DFT results

Al3P2As (space group #115), point defect Pb_{Al} (site 4 of 4), on 1 of 24 sublattice sites
functional: HLE16
remark: doubtful
net spin moment of the cell: 0.118 μB
largest spin moment on one atom: 0.013 μB

B-Nb2O5 (space group C2/c), Se substituting for Nb, 1 in 8
functional: DFT (PBEsol)
net spin moment of the cell: 1 μB
largest spin moment on one atom: 0.127 μB

InGaSTe (space group #187), point defect P_{Te}, on 1 of 8 sublattice sites
functional: r²SCAN+D3(BJ)
remark: doubtful
net spin moment of the cell: 0.107 μB
largest spin moment on one atom: 0.018 μB

NaCN4H3O (space group #51), point defect B_{C}, on 1 of 4 sublattice sites
functional: MS-B86bl
net spin moment of the cell: 1 μB
largest spin moment on one atom: 0.148 μB

Rb2MgMnF6 (space group Fm-3m), neutral Mg vacancy, 40-atom cell
functional: DFT (PBEsol)
net spin moment of the cell: 18 μB
largest spin moment on one atom: 4.367 μB

Rb2AgCuBr4Cl2 (space group I4/mmm), Te substituting for Cl, 1 in 8
functional: DFT (PBEsol)
remark: doubtful
net spin moment of the cell: 0.487 μB
largest spin moment on one atom: 0.108 μB

Ca3BSbO3 (space group P63/mmc), Cl substituting for O, 1 in 18
functional: DD-RSH-CAM
remark: doubtful
net spin moment of the cell: 0.500 μB
largest spin moment on one atom: 0.008 μB

RbSbS2 (space group P-1), P substituting for S (site 3 of 4), 1 in 16
functional: PBEsol+D3(BJ)
net spin moment of the cell: 1 μB
largest spin moment on one atom: 0.213 μB

CeAgAs2 (space group #129), neutral point defect Ag_{As} (next to 4 Ag and 4 Ce), 32-atom host supercell
functional: DFT (PBEsol)
remark: doubtful
net spin moment of the cell: 4.238 μB

BaCuO6I (space group #149), point defect S_{O}, dopant: S, 4.17%
functional: DFT (r2SCAN)
net spin moment of the cell: 8 μB
largest spin moment on one atom: 1.009 μB

Ga2Al4AsSb5 (space group #156), point defect Pb_{Al} (site 2 of 4), on 1 of 16 sublattice sites
functional: PBEsol+D3(BJ)
remark: doubtful: the moment doesn't fit the electron count, so bands are partly filled on this k-mesh
net spin moment of the cell: 0.536 μB
largest spin moment on one atom: 0.054 μB

antiperovskite Ti3InN, point defect Y_{Ti}, on 1 of 24 sublattice sites
functional: DFT (r2SCAN)
remark: doubtful: the moment doesn't fit the electron count, so bands are partly filled on this k-mesh
net spin moment of the cell: 3.227 μB
largest spin moment on one atom: 0.327 μB

FrCuO (space group #63), point defect F_{O}, dopant: F, 12.5%
functional: DFT (PBEsol)
remark: doubtful
net spin moment of the cell: 0.245 μB
largest spin moment on one atom: 0.024 μB

Na2LiRhH6 (space group #225), point defect Mg_{Li}, on 1 of 4 sublattice sites
functional: DFT (PBEsol)
remark: doubtful
net spin moment of the cell: 0.467 μB
largest spin moment on one atom: 0.061 μB

Rb2GeF6 (space group P63mc), Ra substituting for Rb (site 1 of 2), 1 in 8
functional: DFT (PBEsol)
remark: doubtful: two programs disagree under PBEsol
net spin moment of the cell: 0.440 μB
largest spin moment on one atom: 0.122 μB

YFe2O4 (space group #12), neutral point defect Fe_{i}, 28-atom host supercell
functional: DFT (r2SCAN)
net spin moment of the cell: 3.998 μB
largest spin moment on one atom: 3.653 μB

NaC (space group Immm), Mg substituting for Na, 1 in 16
functional: hybrid DFT (HSE06)
remark: doubtful
net spin moment of the cell: 0.000 μB
largest spin moment on one atom: 0.000 μB

GdCu4In (space group #216), neutral point defect Cu_{In}, 24-atom host supercell
functional: PBEsol+SOC
remark: doubtful
net spin moment of the cell: 28.26 μB
largest spin moment on one atom: 6.759 μB
largest orbital moment on one atom, in size: 0.047 μB

Y2Sc5InN8 (space group P4/mmm), neutral Sc vacancy (site 1 of 2), 32-atom cell
functional: DFT (r2SCAN)
remark: doubtful: the moment doesn't fit the electron count, so bands are partly filled on this k-mesh
net spin moment of the cell: 2.532 μB
largest spin moment on one atom: 0.348 μB

Cu3Au-type PtNi3, point defect Rh_{Pt}, on 1 of 8 sublattice sites
functional: DFT (r2SCAN)
remark: doubtful
net spin moment of the cell: 22.87 μB

ZrTiSe2Te2, point defect Ta_{Zr} in a sheet, on 1 of 12 sublattice sites
functional: DFT (r2SCAN)
remark: doubtful
net spin moment of the cell: 1 μB
largest spin moment on one atom: 0.123 μB

LiNbO3-type MgTiO3 (space group #161), point defect Mn_{Ti}, dopant: Mn, 25%
functional: DFT (PBEsol)
net spin moment of the cell: 3 μB
largest spin moment on one atom: 2.432 μB

TaCo7 (space group #225), neutral point defect Vac_{Co} (next to 12 Co), 32-atom host supercell
functional: r²SCAN+rVV10
remark: doubtful
net spin moment of the cell: 37.05 μB

KFeFCl2 (space group #123), point defect Br_{F}, on 1 of 6 sublattice sites
functional: DFT (r2SCAN)
net spin moment of the cell: 0.000 μB
largest spin moment on one atom: 3.483 μB